Relaxed structures from a DFT study of Bi on Ge's site next to P on Ge's site in Ge (Fd-3m)

They can include metastable forms and reference structures, such as a clean host or a free molecule. Learned potentials proposed many of the starting structures, and made any amorphous part.

A periodic cell (BiGe254P), relaxed in r2SCAN:
256
Lattice="-11.352 11.352 11.352 11.352 -11.352 11.352 11.352 11.352 -11.352" pbc="T T T"
Ge 7.174 12.752 -7.175
Ge 12.774 7.091 -7.092
Ge 9.949 9.918 -7.101
Ge 8.513 5.676 -5.675
Ge 14.191 5.673 -5.675
Ge 5.674 8.503 -5.675
Ge 11.357 8.506 -5.673
Ge 8.537 11.351 -5.703
Bi 5.462 13.976 -5.461
Ge 7.092 4.257 -4.257
Ge 12.766 4.261 -4.257
Ge 9.919 7.104 -4.254
Ge 7.084 9.955 -4.288
Ge 4.249 7.093 -4.249
P 3.572 12.088 -3.573
Ge 2.84 2.839 -2.841
Ge 8.51 2.838 -2.84
Ge 14.186 2.841 -2.838
Ge 5.676 5.676 -2.836
Ge 11.344 5.682 -2.837
Ge 17.024 5.676 -2.839
Ge 2.829 8.509 -2.829
Ge 8.494 8.533 -2.838
Ge 5.65 11.302 -2.787
Ge 2.786 14.166 -2.787
Ge 7.098 1.419 -1.414
Ge 12.771 1.421 -1.418
Ge 4.258 4.256 -1.419
Ge 9.928 4.254 -1.422
Ge 15.605 4.259 -1.421
Ge 1.415 7.085 -1.416
Ge 7.092 7.094 -1.413
Ge 12.767 7.1 -1.423
Ge 4.258 9.874 -1.36
Ge 9.928 9.938 -1.424
Ge 1.359 12.773 -1.36
Ge 7.084 12.802 -1.44
Ge 4.287 15.6 -1.44
Ge 1.423 18.443 -1.424
Ge 8.519 0 0.007
Ge 14.192 0.004 0.001
Ge 0.011 2.836 -0.012
Ge 5.676 2.837 0.001
Ge 11.343 2.835 -0.006
Ge 17.028 2.839 -0.006
Ge 2.839 5.67 0.004
Ge 8.515 5.674 -0.003
Ge 14.186 5.681 -0.005
Ge -0.001 8.514 0
Ge 5.676 8.467 0.047
Ge 11.346 8.517 -0.002
Ge 2.829 11.344 0.005
Ge 8.494 11.352 -0.019
Ge -0.048 14.191 0.047
Ge 5.674 14.189 0.012
Ge 2.837 17.009 -0.018
Ge 0.001 19.861 -0.002
Ge 7.091 -1.415 1.423
Ge 12.775 -1.414 1.423
Ge -1.4 1.417 1.4
Ge 4.257 1.418 1.419
Ge 9.941 1.417 1.432
Ge 15.612 1.424 1.418
Ge 1.421 4.253 1.418
Ge 7.095 4.256 1.419
Ge 12.755 4.263 1.402
Ge -1.418 7.097 1.417
Ge 9.928 7.097 1.418
Ge 1.415 9.93 1.429
Ge 7.092 9.928 1.421
Ge 4.249 12.764 1.422
Ge 9.919 12.769 1.411
Ge 1.413 15.607 1.421
Ge -1.418 18.443 1.418
Ge 4.253 18.434 1.411
Ge 4.253 7.064 1.45
Ge -1.451 12.768 1.45
Ge 8.511 -2.835 2.836
Ge 0.005 -0.003 2.833
Ge 5.675 0.002 2.841
Ge 17.054 -0.001 2.814
Ge 2.839 2.835 2.839
Ge 8.513 2.837 2.839
Ge -2.801 2.859 2.8
Ge 14.188 2.865 2.814
Ge 0.009 5.682 2.833
Ge 11.347 5.679 2.836
Ge -2.833 8.524 2.833
Ge 2.839 8.511 2.845
Ge 8.515 8.517 2.84
Ge -0.004 11.354 2.845
Ge 5.676 11.351 2.838
Ge 11.344 11.352 2.833
Ge 2.836 14.191 2.838
Ge 0.002 17.03 2.84
Ge -2.836 19.863 2.836
Ge 2.837 19.859 2.833
Ge 14.189 -2.819 2.857
Ge 11.369 0 2.857
Ge 5.677 5.657 2.858
Ge -2.858 14.193 2.858
Ge 15.589 4.337 4.177
Ge 7.093 -4.257 4.257
Ge 12.765 -4.258 4.26
Ge 4.256 -1.423 4.253
Ge 9.93 -1.424 4.26
Ge 15.639 -1.397 4.267
Ge 1.42 1.416 4.255
Ge 7.094 1.419 4.259
Ge 12.791 1.45 4.267
Ge 4.256 4.245 4.269
Ge -1.402 4.264 4.25
Ge 9.929 4.259 4.255
Ge -4.251 7.113 4.25
Ge 1.421 7.097 4.262
Ge 7.095 7.095 4.258
Ge 12.755 7.112 4.251
Ge -1.418 9.936 4.261
Ge 4.258 9.933 4.259
Ge 9.928 9.937 4.26
Ge -4.27 12.771 4.269
Ge 1.418 12.773 4.259
Ge 7.092 12.771 4.257
Ge -1.42 15.61 4.258
Ge 4.256 15.607 4.257
Ge -4.256 18.444 4.255
Ge 14.188 5.7 5.649
Ge 14.188 -5.676 5.675
Ge 11.304 -2.885 5.675
Ge 5.674 -2.838 5.675
Ge 14.138 -0.051 5.701
Ge 2.837 -0.002 5.674
Ge 8.513 -0.001 5.675
Ge 0.005 2.839 5.675
Ge 5.676 2.832 5.683
Ge 11.34 2.837 5.677
Ge -2.801 5.714 5.656
Ge 2.839 5.675 5.679
Ge 8.513 5.676 5.677
Ge -5.676 8.52 5.675
Ge 0.011 8.526 5.678
Ge 5.676 8.514 5.677
Ge 11.343 8.52 5.679
Ge -2.84 11.354 5.679
Ge 2.84 11.355 5.675
Ge 8.51 11.354 5.677
Ge -5.683 14.191 5.683
Ge -0.002 14.191 5.677
Ge 5.669 14.184 5.676
Ge 4.255 -4.257 7.094
Ge 9.901 -4.288 7.098
Ge 12.711 -1.478 7.093
Ge 1.417 -1.418 7.094
Ge 7.093 -1.419 7.093
Ge -1.419 1.424 7.091
Ge 4.255 1.417 7.097
Ge 9.929 1.412 7.103
Ge 12.791 4.248 7.064
Ge -4.177 4.338 7.114
Ge 1.42 4.259 7.098
Ge 7.094 4.255 7.095
Ge -7.091 7.096 7.091
Ge -1.4 7.115 7.098
Ge 4.257 7.095 7.097
Ge 9.941 7.082 7.098
Ge -4.256 9.935 7.098
Ge 1.426 9.941 7.096
Ge 7.098 9.929 7.096
Ge -7.098 12.77 7.097
Ge -1.42 12.772 7.097
Ge 4.254 12.77 7.097
Ge 7.082 15.597 7.096
Ge 11.348 -5.682 8.513
Ge 2.836 -2.835 8.512
Ge 8.507 -2.841 8.513
Ge -0.002 0.004 8.511
Ge 5.676 0.003 8.512
Ge 11.346 -0.008 8.523
Ge 2.837 2.841 8.517
Ge 8.513 2.839 8.516
Ge -2.815 2.866 8.515
Ge -5.65 5.701 8.515
Ge 0.005 5.681 8.517
Ge 5.674 5.673 8.512
Ge 11.37 5.657 8.514
Ge -8.511 8.513 8.511
Ge -2.834 8.52 8.517
Ge 2.84 8.517 8.515
Ge 8.519 8.507 8.515
Ge 5.677 11.35 8.514
Ge -5.674 11.353 8.517
Ge 0.002 11.355 8.515
Ge 8.512 14.188 8.513
Ge 9.934 -7.099 9.93
Ge 7.09 -4.255 9.93
Ge 4.256 -1.412 9.926
Ge 9.923 -1.422 9.936
Ge 1.417 1.421 9.932
Ge 7.093 1.421 9.933
Ge -1.403 4.263 9.949
Ge 4.256 4.261 9.938
Ge 9.931 4.255 9.939
Ge -4.252 7.112 9.949
Ge 1.422 7.1 9.937
Ge 7.091 7.092 9.93
Ge -7.094 9.932 9.932
Ge -1.415 9.937 9.937
Ge 4.258 9.934 9.934
Ge 9.937 9.93 9.929
Ge -9.926 12.771 9.926
Ge 7.096 12.768 9.931
Ge 8.519 -5.67 11.342
Ge 5.673 -2.826 11.34
Ge 2.836 0.003 11.349
Ge 8.511 5.678 11.349
Ge 5.672 8.506 11.346
Ge 8.518 11.349 11.347
Ge -8.512 11.351 11.349
Ge 8.507 0.002 11.356
Ge 0.005 2.835 11.36
Ge 5.674 2.839 11.353
Ge -2.836 5.679 11.356
Ge 2.837 5.682 11.359
Ge -5.68 8.52 11.36
Ge 0.001 8.517 11.357
Ge 7.101 -7.088 12.754
Ge 4.253 -4.238 12.752
Ge 1.415 -1.415 12.766
Ge 7.09 -1.416 12.77
Ge 4.255 1.42 12.771
Ge -4.256 4.259 12.774
Ge 1.422 4.254 12.775
Ge 7.093 4.258 12.771
Ge -1.418 7.097 12.775
Ge 4.253 7.104 12.784
Ge -9.93 9.93 12.766
Ge 7.1 9.918 12.754
Ge 5.695 -5.638 14.153
Ge 2.834 -2.832 14.185
Ge 5.672 0.002 14.191
Ge -2.839 2.837 14.191
Ge 2.839 2.838 14.193
Ge -5.678 5.676 14.19
Ge 0.002 5.674 14.188
Ge 5.674 5.676 14.191
Ge 4.253 -1.417 15.607
Ge 1.414 1.419 15.605
Ge -1.42 4.256 15.609
Ge 4.256 4.257 15.611
Ge 2.835 0.001 17.026
Ge -0.002 2.837 17.027
Ge -2.858 5.657 17.026
Ge 1.419 -1.42 18.446
Ge -1.42 1.418 18.446
Ge 1.418 4.256 18.445
Ge 0.002 -0.001 19.864
